Computed values

Ti<sub>6</sub>NiIn (space group Pm-3, cubic), at p = 1.5 GPa | r²SCAN+SOC | electronic density of states near the Fermi level (within about 0.2 eV) 1.085 states/eV per atom
Mn<sub>3</sub>FePd<sub>2</sub> (space group P4/mmm, tetragonal) | DFT (PBEsol) | electronic density of states near the Fermi level (within about 0.2 eV) 0.793 states/eV per atom | electron spin polarization in an energy window around E<sub>F</sub> 20.34 % | max. atomic spin moment m<sub>s</sub> 3.758 Bohr magnetons | magnetocrystalline anisotropy energy (MAE, easy axis positive) 0.032 meV per atom | uniaxial magnetocrystalline anisotropy constant K<sub>u</sub> (positive for easy axis) 0.398 MJ/m³ | m<sub>L</sub> (most magnetic element) 0.014 Bohr magnetons
Cd<sub>3</sub>HgS<sub>4</sub> (space group R-3m, rhombohedral) | DFT (PBEsol) | electronic density of states near the Fermi level (within about 0.2 eV) 0.285 states/eV per atom
HfPtVS<sub>6</sub> (space group P312, trigonal) | DFT-LDA | electronic density of states near the Fermi level (within about 0.2 eV) 0.431 states/eV per atom | electron spin polarization in an energy window around E<sub>F</sub> 99.82 % | max. atomic spin moment m<sub>s</sub> 0.952 Bohr magnetons
Fe<sub>3</sub>NiSi<sub>4</sub> (space group R3, rhombohedral), at p = 2.5 GPa | GAM | electronic density of states near the Fermi level (within about 0.2 eV) 0.542 states/eV per atom | electron spin polarization in an energy window around E<sub>F</sub> -65.26 % | max. atomic spin moment m<sub>s</sub> 0.820 Bohr magnetons
TaTiNb<sub>5</sub>Pd (space group Immm, orthorhombic), -1.2% [100] uniaxial strain | BEEF-vdW | electronic density of states near the Fermi level (within about 0.2 eV) 1.356 states/eV per atom | strain-induced change in total energy 0.912 meV per atom | uniaxial stress σ (positive in tension) -1.507 GPa
AsSe<sub>2</sub> (space group R-3m, rhombohedral) | r²SCAN+D4 | electronic density of states near the Fermi level (within about 0.2 eV) 0.511 states/eV per atom
Cd<sub>2</sub>Zn<sub>3</sub>Ga<sub>3</sub> (space group R32, rhombohedral), +3% isotropic strain within the (0001) plane | r2SCAN meta-GGA (remark: doubtful) | electronic density of states near the Fermi level (within about 0.2 eV) 0.346 states/eV per atom
Cr3Au (space group Pm-3n) | WC | electronic density of states near the Fermi level (within about 0.2 eV) 1.131 states/eV per atom | Hill-averaged shear modulus G<sub>H</sub> 9.23 GPa | Young's modulus (Voigt–Reuss–Hill average) 27.38 GPa | elastic constant C<sub>11</sub> 271.5 GPa | elastic constant C<sub>12</sub> 261.0 GPa | elastic constant C<sub>44</sub> 13.42 GPa
Ba<sub>2</sub>TiTaO<sub>6</sub> (space group Fm-3m, cubic) | DFT (PBEsol) | electronic density of states near the Fermi level (within about 0.2 eV) 0.208 states/eV per atom
In<sub>2</sub>Se (space group C2/m, monoclinic), +1.2% isotropic strain within the (100) plane | r2SCAN meta-GGA | electronic density of states near the Fermi level (within about 0.2 eV) 0.134 states/eV per atom
beta-SrSi2 (space group I41/amd) | r2SCAN meta-GGA | electronic density of states near the Fermi level (within about 0.2 eV) 0.277 states/eV per atom